DFT results

1. SrTiO$_{3}$-based perovskite alloy with 1 La on the Sr sublattice and 1 Al on the Ti sublattice per 4 formula units, lowest-energy configuration found, zero stress, space group P2, pseudocubic axes with a ≤ b ≤ c: PBEsol on r2SCAN+rVV10 geometries (remark: not checked against measurements) a-axis Born effective charge averaged over the Ti atoms 6.63 e, average Born effective charge of Ti along the b axis 6.35 e, Born effective charge along c averaged over all Ti ions 6.43 e, a-axis Born effective charge averaged over the Al atoms 3.85 e, average Born effective charge of Al along the b axis 3.92 e, Born effective charge along c averaged over all Al ions 3.98 e
2. rutile TiO2, (110) film at +1% biaxial strain, space group Imma, the ideal rutile cell's axes a ≤ b: PBEsol on r2SCAN+rVV10 geometries (remark: not checked against measurements; its symmetry isn't settled) a-axis Born effective charge averaged over the Ti atoms 6.13 e, average Born effective charge of Ti along the b axis 6.13 e, Born effective charge along c averaged over all Ti ions 7.55 e, a-axis Born effective charge averaged over the O atoms -3.06 e, average Born effective charge of O along the b axis -3.06 e, Born effective charge along c averaged over all O ions -3.77 e